{"formula": "PbLiNO", "sg": "R3m, no. 160", "xc": "PBEsol", "incompressibility [GPa]": 69}